interstitial O in amorphous In-Ga oxide (In:Ga = 1:5), at a site where it rests at charge 0 as a peroxide ion, with O bonded to Ga at 1.88 Å, Ga at 1.96 Å, and O bonded to Ga at 1.87 Å, Fermi level at the conduction band minimum, against ½O2 / r2SCAN (remark: a learned potential made the glass; not checked against measurements, and a related check on crystals missed; a single hole may be bound too weakly; one site in one model) / defect formation energy, q = -1 0.28 eV
CCH2CH2CCCHCHC adsorbed on Ir(111) / RPBE//rev-vdW-DF2 (remark: the same calculation in rev-vdW-DF2 missed its lab check) / formation energy w.r.t. CH4(g) + H2(g) 9.45 eV
Mo(C2H4)Cl3 on Mo(110) / rev-vdW-DF2 (remark: this method missed its lab check) / energy of formation from Mo(s), CH4(g), HCl(g) and H2(g) -3.80 eV
N on O's site in amorphous InGaZnO4, at an O site originally bonded to Ga at 1.92 Å, Zn at 2.00 Å, Ga at 2.11 Å, In at 2.25 Å, Fermi level at the conduction band minimum, against ½N2 and ½O2 / DD-PBE0 (remark: a learned potential made the glass; not checked against measurements, and a related check on crystals missed; a single hole may be bound too weakly; one site in one model) / defect formation energy, q = 0 4.89 eV
Mo((CH3)3CN)(N(CH3)2) adsorbed on Si-terminated hexagonal MoSi2(10-11) / optB88-vdW//rev-vdW-DF2 (remark: the same calculation in rev-vdW-DF2 missed its lab check) / energy of formation from Mo(s), CH4(g), NH3(g) and H2(g) 3.36 eV
hydrogen interstitial close to the amorphous HfO2/amorphous Al2O3 interface, within amorphous Al2O3, 1.9 Å off interface 2, attached to 1 O in charge state q = +1, to 2 Hf in charge state q = -1, electron chemical potential at the VBM of a-HfO2, H2 molecules as reference / HSE06 (remark: one site in one model; the H stays a proton, with its electrons on the stack's own atoms; not checked against measurements) / formation energy (q = 0) 1.70 eV
O_i in a-In-Ga-Zn-O (In:Ga:Zn = 1:1:2), at a site where it rests at charge 0 as a peroxide ion, with O bonded to Ga at 2.13 Å, Zn at 2.16 Å, In at 2.22 Å, and O bonded to Ga at 1.91 Å, Zn at 2.10 Å, Zn at 2.11 Å, Fermi level at the conduction band minimum, against ½O2 / HISS (remark: a learned potential made the glass; not checked against measurements, and a related check on crystals missed; one site in one model) / defect formation energy, q = 0 1.24 eV
Cl on O's site in amorphous In-Ga-Zn oxide (In:Ga:Zn = 5:1:3), at an O site originally bonded to Zn at 1.99 Å, In at 2.08 Å, Zn at 2.12 Å, In at 2.19 Å, Fermi level at the conduction band minimum, against ½Cl2 and ½O2 / r2SCAN (remark: a learned potential made the glass; not checked against measurements; one site in one model; may include the glass's own relaxation) / defect formation energy, q = +1 0.94 eV
O-site F dopant in amorphous InGaZnO (In/Ga/Zn = 3/1/1), at an O site with original bond lengths of 1.91 and 1.94 Å (Zn–O) and 2.10 Å (In–O), EF at the CBM, relative to ½F2 and ½O2 / HSE06 (relaxed in HSE06) (remark: a learned potential made the glass; not checked against measurements; one site in one model; may include the glass's own relaxation) / defect formation energy, q = +1 -1.30 eV
O-site N dopant in amorphous InGaZnO (In/Ga/Zn = 2/1/1), EF at CBM, vs. ½N2 and ½O2, original O-site coordination: 1 Zn (1.94 Å) + 3 In (2.12, 2.14, 2.19 Å) / r2SCAN (remark: a learned potential made the glass; not checked against measurements, and a related check on crystals missed; one site in one model) / defect formation energy, q = +1 5.66 eV / defect formation energy, q = -1 4.22 eV
cyclo[CH(O)CHCHCHCH]* on Ru(10-11) / RPBE//rev-vdW-DF2 (remark: the same calculation in rev-vdW-DF2 missed its lab check) / formation energy referenced to gas-phase H2O, CH4 and H2 6.23 eV
SiH3 adsorbed on Si-terminated C49-TiSi2(021) (axes a < c < b) / r2SCAN+rVV10//rev-vdW-DF2 (remark: the same calculation in rev-vdW-DF2 missed its lab check) / formation energy w.r.t. SiH4(g) + H2(g) -1.04 eV
O-site F dopant in amorphous InGaZnO (In/Ga/Zn = 1/2/1), host O site with Zn/In/Ga/In neighbours originally at 1.99/2.16/2.18/2.23 Å, EF at CB minimum, w.r.t. ½F2 and ½O2 / HSE06 (remark: a learned potential made the glass; not checked against measurements; one site in one model; includes a lasting rearrangement of the glass) / defect formation energy, q = -1 -0.08 eV
interstitial Cl in amorphous In-Ga-Zn oxide (In:Ga:Zn = 1:4:1), at a site where it rests at charge -1 as a chloride ion, with Cl bonded to Ga at 2.30 Å, In at 2.55 Å, Fermi level at the conduction band minimum, against ½Cl2 / DD-PBE0 (remark: a learned potential made the glass; not checked against measurements; one site in one model; includes a lasting rearrangement of the glass) / defect formation energy, q = -1 -1.33 eV
surface-bound Ta(C2H4)Br4 on aluminum-terminated Al3Ta(110) / RPBE//rev-vdW-DF2 (remark: the same calculation in rev-vdW-DF2 missed its lab check) / energy of formation from Ta(s), HBr(g), CH4(g) and H2(g) -1.37 eV
SiClF adspecies on the Si-terminated (011) surface of IrSi (cell axes b < a < c) / optB88-vdW//rev-vdW-DF2 (remark: the same calculation in rev-vdW-DF2 missed its lab check) / E_form using HF, SiH4, HCl and H2 gases as references -3.58 eV